Computed values

We ran r2SCAN+rVV10 on Hf₄Bi₃Te (001) (#99) and found that its surface formation energy is 0.25 J/m^2.
When Y₄CN (211) (#74) is calculated with r2SCAN+rVV10, the surface formation energy is 1.36 J/m^2.
We ran r2SCAN on the (110) surface of NaLi3GeO4 (I4/m) (another cut) (remark: may be polar) and found that its surface formation energy is 1.24 J/m^2.
When the (100) surface of Mg3ZnTe4 (Pmm2) is calculated with r2SCAN+rVV10, the surface formation energy is 0.45 J/m^2.
When Al₂SnO₄ (010) (#40) is calculated with r2SCAN, the surface formation energy is 1.05 J/m^2.
When the (110) surface of ZrW2 (Fd-3m) is calculated with PBEsol, the surface formation energy is 3.25 J/m^2.
When MgCdGe₂P₄ (211) (#82) is calculated with r2SCAN+rVV10, the surface formation energy is 0.99 J/m^2.
When α-Ti (11-22) is calculated with r2SCAN+rVV10, the surface formation energy is 2.48 J/m^2. In the lab, Ti (P63/mmc) shows a mean surface energy of 1.7 J/m².
We ran r2SCAN on Sr₂Sb₂O₇ weberite (110) (remark: may be polar) and found that its surface formation energy is 1.43 J/m^2.
We ran r2SCAN on UReB₃ (10-10) (#194) and found that its surface formation energy is 2.86 J/m^2.
When CaGa₅ (11-21) (#191) is calculated with r2SCAN+rVV10, the surface formation energy is 0.63 J/m^2.
When SrCaCrNbO₆ (10-1) (#7) is calculated with PBEsol, the surface formation energy is 1.44 J/m^2.
We ran r2SCAN on MnPtZn₂ (111) (#225) and found that its surface formation energy is 1.43 J/m^2.
We ran r2SCAN on Rh₄GeAs₃ (011) (#6) and found that its surface formation energy is 1.05 J/m^2.
When Zr₅Sb₃S (11-22) (#193) is calculated with r2SCAN, the surface formation energy is 1.04 J/m^2.
We ran r2SCAN on Ba₃MoN₄ (010) (#61) and found that its surface formation energy is 0.64 J/m^2.
We ran r2SCAN+rVV10 on arsenopyrite-type RuSbS (11-1) and found that its surface formation energy is 1.51 J/m^2.
When AgCuSnTe₃ (101) (#11) is calculated with r2SCAN+rVV10 (remark: perhaps lowered by a distortion), the surface formation energy is 0.42 J/m^2.
We ran r2SCAN on Nb₂Co₃Ga (20-23) (#194) and found that its surface formation energy is 2.58 J/m^2.
When the (010) surface of Hg2CdSe2S (Cm) is calculated with r2SCAN+rVV10, the surface formation energy is 0.38 J/m^2.
When In₃Te₂ (01-12) (#166) is calculated with r2SCAN, the surface formation energy is 0.29 J/m^2.
We ran r2SCAN+rVV10 on Pt₂BiSb (0001) (#187) and found that its surface formation energy is 0.84 J/m^2.
When Pb₁₅CuS₄₈ (10-1) (#8) is calculated with r2SCAN+rVV10, the surface formation energy is 0.24 J/m^2.
We ran r2SCAN on tetragonal ZrO₂ (101) and found that its surface formation energy is 1.24 J/m^2. In experiments on ZrO2 (tetragonal, P42/nmc), the mean surface energy is 0.9 J/m² (powder, nanostructure, surface enthalpy, nanocrystalline, area from XRD crystallite size, oxide melt solution calorimetry).